- WTiRu6 (P-6m2): PET-MAD-S 1.6 (machine-learned potential) lowest Γ-point phonon frequency excluding acoustic modes (imaginary reported as negative) 87.10 cm^-1
- CN2Si (Pmn21): r2SCAN meta-GGA lowest Γ-point phonon frequency excluding acoustic modes (imaginary reported as negative) 161.8 cm^-1, average ε∞ 5.136, static refractive index n(0) averaged over directions 2.266
- Ga3InP3Sb (P3m1), at the lattice parameters of InGa3As3Sb: r2SCAN meta-GGA lowest Γ-point phonon frequency excluding acoustic modes (imaginary reported as negative) 48.24 cm^-1
- BaBrLuO6 (P312), under 6 GPa pressure: r2SCAN+D3(BJ)-ATM lowest Γ-point phonon frequency excluding acoustic modes (imaginary reported as negative) -73.05 cm^-1, average ε∞ 3.662, static refractive index n(0) averaged over directions 1.914
- BiGa2LaO6 (R3): SG4 lowest Γ-point phonon frequency excluding acoustic modes (imaginary reported as negative) 88.07 cm^-1
- MAX-phase CGaNb2, (10-10) plane strained biaxially by +2.4%: r2SCAN meta-GGA lowest Γ-point phonon frequency excluding acoustic modes (imaginary reported as negative) 75.79 cm^-1
- HfI6K2 (R-3): HSE06+D3 lowest Γ-point phonon frequency excluding acoustic modes (imaginary reported as negative) 10.89 cm^-1
- MoNbW4 (C2/m), uniaxial strain ε = -3% along [010]: MACE-MPA-0 (machine-learned potential) lowest Γ-point phonon frequency excluding acoustic modes (imaginary reported as negative) 139.3 cm^-1
- AuLaO2 (R-3m), (0001) plane strained biaxially by +0.5%: HSE06 hybrid DFT lowest Γ-point phonon frequency excluding acoustic modes (imaginary reported as negative) 83.71 cm^-1
- CHf2N5Nb4 (P3m1): DFT (PBEsol) lowest Γ-point phonon frequency excluding acoustic modes (imaginary reported as negative) 86.50 cm^-1
- FeNbPdPt (I-4m2), at the lattice parameters of VFePtPd: PET-OMat-S (machine-learned potential) lowest Γ-point phonon frequency excluding acoustic modes (imaginary reported as negative) 143.3 cm^-1
- RuO2 (P42/mnm), +1.5% biaxial strain in the (110) plane: GFN1-xTB (tight binding) lowest Γ-point phonon frequency excluding acoustic modes (imaginary reported as negative) 136.4 cm^-1
- MgAu4Sn (F-43m): DFT (PBEsol) lowest Γ-point phonon frequency excluding acoustic modes (imaginary reported as negative) -57.62 cm^-1
- In3Al2As5 (R3m), at 4 GPa: r2SCAN meta-GGA lowest Γ-point phonon frequency excluding acoustic modes (imaginary reported as negative) 32.99 cm^-1
- BiCsKScTe4 (P2/m): DFT (PBEsol) lowest Γ-point phonon frequency excluding acoustic modes (imaginary reported as negative) 32.33 cm^-1, average ε∞ 9.879, static refractive index n(0) averaged over directions 3.143
- In2Sb2S3Se3 (R3m): r2SCAN+D3(BJ) lowest Γ-point phonon frequency excluding acoustic modes (imaginary reported as negative) 18.41 cm^-1
- CFO3RbSr (P-6m2): DFT (PBEsol) lowest Γ-point phonon frequency excluding acoustic modes (imaginary reported as negative) 84.82 cm^-1, average ε∞ 2.449, static refractive index n(0) averaged over directions 1.565, ne − no -0.116
- S2Sr (I4/mcm): DFT (PBEsol) lowest Γ-point phonon frequency excluding acoustic modes (imaginary reported as negative) 51.10 cm^-1, average κL at 300 K 4.351 W/m·K, κL perpendicular to c at 300 K 4.418 W/m·K, κL,c(300 K) 4.218 W/m·K, average κL at 300 K (isotopically pure) 4.375 W/m·K
- Co8Pd (I4/mmm): SevenNet-0 (machine-learned potential) lowest Γ-point phonon frequency excluding acoustic modes (imaginary reported as negative) 111.9 cm^-1
- NiRu2Ti (P4/mmm): r2SCAN meta-GGA lowest Γ-point phonon frequency excluding acoustic modes (imaginary reported as negative) 140.3 cm^-1
- BaN2S2Sr4 (C2/m): r2SCAN+D3(BJ) lowest Γ-point phonon frequency excluding acoustic modes (imaginary reported as negative) 44.28 cm^-1
- WGe5C6 (C222), at 12 GPa: PET-OMAD-S (machine-learned potential) lowest Γ-point phonon frequency excluding acoustic modes (imaginary reported as negative) 132.6 cm^-1
- B2NiY (Amm2), uniaxial strain ε = +0.75% along [100]: r2SCAN meta-GGA lowest Γ-point phonon frequency excluding acoustic modes (imaginary reported as negative) 144.7 cm^-1
- Ba2O6RuSn (P4/mmm): MACE-MPA-0 (machine-learned potential) lowest Γ-point phonon frequency excluding acoustic modes (imaginary reported as negative) 83.59 cm^-1